We ran MACE-MPA-0 (machine-learned potential) on Sr2CaNi3Si6 (C2/m) and found that its B0 is 84 GPa. When Zr2ZnN (R-3m) is calculated with PBEsol, the calculated band-gap energy is 0.00 eV. When ScSnSbTe4 (R3m) is calculated with r²SCAN, the harmonic mean of the directional hole effective masses is 0.507 mₑ. We ran r²SCAN0 on WAlSe4 (C2/m) (remark: doubtful) and found that its calculated Eg (direct) is 1.140 eV.